Simulation summary

## La3Mg3PdAu2 in P-62m
DFT-r2SCAN results
Fermi-level DOS including spin-orbit effects: 0.78 per eV per atom

## LiPbNpCl6 in P-31c
r²SCAN+U results
depth of the other spin channel's band edge below the valence band maximum: 1.61 eV
opposite-spin CBM relative to the overall CBM: 0.36 eV

## Mn2NbSe6 in C2/m
r²SCAN+rVV10 results
EFG Vzz (Mn): 1.38 ×10²¹ V/m²
Mn quadrupolar asymmetry parameter ηQ: 0.09
Mn NQCC (absolute value): 11.0 MHz
highest NQR transition frequency for Mn: 3.29 MHz
EFG Vzz (Nb): 6.10 ×10²¹ V/m²
Nb quadrupolar asymmetry parameter ηQ: 0.78

## RbLiNbF6 in P-31c
r²SCAN shifted to the HSE06 gap results
calculated absorption onset energy minus bandgap: 4.80 eV
absorption threshold for vertical transitions at α = 10 μm⁻¹: 8.34 eV
α at 589 nm (direct transitions only): 0.00 per μm
limiting efficiency of a 0.5-micrometre-thick solar cell based on the direct absorption spectrum: 0.5 %

## Ba3Ga2Se6 in C2/c
r²SCAN+rVV10 results
K0: 33 GPa

## MgRh3Ga2 in P-3m1
DFT-r2SCAN results
EFG Vzz (Mg): -0.12 ×10²¹ V/m²
Mg quadrupolar asymmetry parameter ηQ: 0.00
Mg NQCC (absolute value): 0.580 MHz
highest NQR transition frequency for Mg: 0.174 MHz
EFG Vzz (Ga): 0.40 ×10²¹ V/m²
Ga quadrupolar asymmetry parameter ηQ: 0.00

## CaFe2O4 in Cmcm
r²SCAN+U shifted to the HSE06 gap results
long-wavelength limit of the optical refractive index n∞: 2.21
high-frequency dielectric constant: 4.90
RI at 589 nm: 2.32
birefringence in the long-wavelength limit: 0.040
birefringence Δn at 589 nm: 0.057
Abbe no.: 14

## Pd2AuBr6 in C2/m
r²SCAN+rVV10 results
volume: 30.4 Å^3/atom

## NiCoSe4 in P21/c
DFT-r2SCAN results
average Bader volume of Ni: 11.5 Å^3
average Bader volume of Co: 11.1 Å^3
average Bader volume of Se: 20.8 Å^3

## Ni4PtAl in C2/m
DFT-r2SCAN results
ωp: 4.12 eV
vF,rms: 2.91 ×10⁵ m/s
electrical resistivity times electron MFP: 11.5 ×10⁻¹⁶ Ω m²
lowest plasma frequency ωp: 3.69 eV
largest intraband plasma frequency: 4.60 eV
electrical resistivity times electron mean free path (ρ·λ) for transport along the best axis: 10.6 ×10⁻¹⁶ Ω m²

## CaLa2Cu3 in P4/mmm
DFT-r2SCAN results
reflectance dip wavelength: 610 nm
reflectance at the local minimum of the reflection spectrum: 46 %

## La3PuO7 in Cmcm
DFT-r2SCAN results
hole effective mass along the c axis: 3.5 m0
hole mass along the b-axis: 7.1 m0
effective mass of holes in the a direction: 14 m0

## FePO4·H2O in C2/c
DFT-HSE06 results
calculated bandgap: 3.43 eV

## PdIrF6 in P-31c
DFT-r2SCAN results
K0: 52 GPa

## CH6N2OS in P21/c
r²SCAN + spin-orbit coupling results
valence-band spin splitting Δv: 0.00 meV
valence-band spin-splitting coefficient α: 0.00 eV Å
conduction-band spin splitting: 0.00 meV
spin-splitting coefficient α for conduction electrons: 0.00 eV Å

## Ti2GaC in R3m
DFT-r2SCAN results
shear modulus μ: 112 GPa
modulus of elasticity in tension: 269 GPa
ν: 0.20
calculated density: 5.40 g/cc
hydrostatic bulk modulus: 148 GPa
universal anisotropy: 0.07

## Ba6Ge2ON in Fm-3m
r²SCAN+rVV10 results
K0: 42 GPa

## Mn13Fe2 in P-1
DFT-r2SCAN results
closest Mn–Fe contact distance: 2.55 Å
NN Mn–Mn separation: 2.58 Å

## TaNbCrMn in P4mm
DFT-r2SCAN results
unscreened Drude ħω_p: 5.61 eV
unscreened plasma energy (minimum over polarisation directions): 5.41 eV
ħω of the lowest plasmon: 11.14 eV
percentage of solar radiation absorbed by an opaque slab: 41 %
visible light transmission (VLT) through a 10 nm film: 13 %
width of the hyperbolic frequency range: 0.00 eV

## Au6ZnSn in C2/m
DFT-r2SCAN results
Fermi-level DOS including spin-orbit effects: 0.38 per eV per atom

## Sc6As2SeS3 in C2/m
DFT-r2SCAN results
average interband ε₂ between 800 and 2500 nm: 12

## PdAuZn2 in P4/mmm
DFT-r2SCAN results
K0: 147 GPa

## C5H16N2O11S2U in P-1
r²SCAN + spin-orbit coupling results
valence-band spin splitting Δv: 0.00 meV
valence-band spin-splitting coefficient α: 0.00 eV Å
conduction-band spin splitting: 0.00 meV
spin-splitting coefficient α for conduction electrons: 0.00 eV Å

## NaLi2AcBi2 in P-3m1
r²SCAN+rVV10 results
calculated bandgap: 0.61 eV

## C7H4Ag2O6S in P-1
r²SCAN+rVV10 results
closest H–O contact distance: 0.99 Å
closest H–C contact distance: 1.08 Å
closest C–O contact distance: 1.26 Å
NN C–C separation: 1.38 Å
closest O–S contact distance: 1.46 Å
closest Ag–O contact distance: 2.20 Å

## NaNpCl5 in C2/c
r²SCAN+U results
absolute local spin moment on Np including SOC: 2.71 Bohr magnetons
total ms (with SOC): 2.87 μB per formula unit

## MgZnGeO4 in P4122
DFT-r2SCAN results
n(Zn 3d) per atom summed over filled states: 9.9
centre of gravity of the occupied Zn 3d states with respect to the top of the valence band: -3.90 eV
n(Ge 4s) per atom summed over filled states: 0.6
centre of gravity of the occupied Ge 4s states with respect to the top of the valence band: -7.36 eV
n(Ge 4p) per atom summed over filled states: 0.9
centre of gravity of the occupied Ge 4p states with respect to the top of the valence band: -4.37 eV

## Rb2CoRh2S4 in Fmmm
DFT-HSE06 results
calculated minimum direct band gap: 1.35 eV

## ScPtP in P21/m
DFT-HSE06 results
calculated E_gap with SO coupling: 0.00 eV

## SrAgVTe3 in P21/m
r²SCAN+rVV10 results
volume: 27.4 Å^3/atom

## ordered Ba1.5Ca3.5Ga2 in C2/m
DFT-r2SCAN results
E_form: -0.28 eV per atom

## C12H16CoN6O2S2 in P-1
r²SCAN+rVV10 results
elastic stiffness C11: 22.8 GPa
elastic stiffness C12: 5.9 GPa
elastic stiffness C13: 13.5 GPa
elastic stiffness C22: 37.1 GPa
elastic stiffness C23: 2.7 GPa
elastic stiffness C33: 25.5 GPa